Calculated properties

low-density a-InGaZnO4 (5.53 g/cm³) with interstitial O, site of a peroxide dumbbell at defect charge 0, one O lying 1.87 Å from Ga and 1.95 Å from Zn, its partner 1.96 and 2.19 Å from two Zn atoms; hybrid DFT (HSE06) (remark: a learned potential made the glass; not checked against measurements, and a related check on crystals missed; a single hole may be bound too weakly; one site in one model; includes a lasting rearrangement of the glass); Ec − ε(0/1-): 1.17 eV; ε(0/1-) − Ev: 1.44 eV